hybrid DFT (HSE06) gives a Si dangling bond (backed by three O) with As in place of the Si near the interface of SiO2 on Si0.5Ge0.5(001) strained to Si (3.2 Å into the a-SiO$_{2}$ from interface 2) (remark: one site in one model; not checked against measurements) a passivation reaction energy (negative if exothermic) exchanging atoms with grey As and Si (Fermi level at mid-gap of Si0.5Ge0.5) of 1.77 eV.